{"formula": "MnN", "sg": "P6̄2m", "xc": "PBEsol", "remark": "without LO-TO splitting", "top zone-centre optical mode [1/cm]": 667}
{"formula": "δ′-NbN", "sg": "P6₃/mmc", "case": "+1.5% uniaxial strain along [1-100]", "xc": "CHGNet 0.3.0 (machine-learned potential)", "remark": "without LO-TO splitting", "top zone-centre optical mode [1/cm]": 493}
{"formula": "ZrAuAl5", "sg": "P4/mmm", "xc": "HISS", "remark": "without LO-TO splitting", "top zone-centre optical mode [1/cm]": 331}
{"formula": "CaTiIrIn", "sg": "F-43m", "xc": "PET-OMat-S (machine-learned potential)", "remark": "without LO-TO splitting", "top zone-centre optical mode [1/cm]": 253}
{"formula": "Ga2S2Te", "sg": "Cc", "case": "-1.5% uniaxial strain along [100]", "xc": "PET-MAD-S 1.6 (machine-learned potential)", "remark": "without LO-TO splitting", "top zone-centre optical mode [1/cm]": 385}
{"formula": "LaHAt2", "sg": "P63/mmc", "xc": "PET-MAD-S 1.6+D3(BJ) (machine-learned potential)", "remark": "without LO-TO splitting", "top zone-centre optical mode [1/cm]": 845}
{"formula": "AlGa₂Sc₂N₅", "sg": "R3m", "xc": "PET-OMat-S (machine-learned potential)", "remark": "without LO-TO splitting", "top zone-centre optical mode [1/cm]": 727}
{"formula": "Sn₅S₂Te₃", "sg": "Cm", "xc": "PBEsol", "remark": "without LO-TO splitting", "top zone-centre optical mode [1/cm]": 207}
{"formula": "ZnNiSc₂", "sg": "Amm2", "xc": "r2SCAN", "remark": "without LO-TO splitting", "top zone-centre optical mode [1/cm]": 260}
{"formula": "Zr2CuAl2", "sg": "P4/mbm", "xc": "PET-OMat-S (machine-learned potential)", "remark": "without LO-TO splitting", "top zone-centre optical mode [1/cm]": 385}
{"formula": "AlGa₂As₃", "sg": "Cmc2₁", "xc": "PBEsol", "remark": "without LO-TO splitting", "top zone-centre optical mode [1/cm]": 350}
{"formula": "GaRhRuHf", "sg": "F4̄3m", "xc": "r2SCAN", "remark": "without LO-TO splitting", "top zone-centre optical mode [1/cm]": 216}